First-principles data

Crystal	Space group	Case	Theory	Result
zinc-blende AlP	F-43m	+0.8% biaxial strain in the (110) plane	r2SCAN+D3(BJ)	strain energy 1.507 meV/atom; mean in-plane normal stress in the tension-positive convention 1.525 GPa
marcasite ruthenium diphosphide	-	-	PET-OMAD-S (machine-learned potential)	VRH shear modulus G 115.7 GPa; Hill Young's modulus EH 286.2 GPa; isotropic Poisson ratio (VRH) 0.237; longitudinal sound velocity vl (polycrystalline) 7.291 km/s; shear sound speed (polycrystalline) 4.279 km/s; Debye temperature from elastic wave velocities 582.0 K
Pd	Fm-3m	+2.25% biaxial strain in the (001) plane, other dimensions held	DFT-PBEsol	⟨dNN⟩ 2.771 Å; shortest Pd nearest-neighbour distance 2.771 Å; d_max from Pd to its first coordination shell 2.801 Å
Ti2HfC3	I4/mmm	-	DFT-PBEsol	min. optical phonon freq. at Γ (imag. as negative) 179.9 cm-1; ρab (phonon-limited, 300 K) 21.61 μΩ·cm; phonon contribution to the c-axis resistivity at 300 K 17.72 μΩ·cm; λ 0.198; electron MFP at 300 K 18.89 nm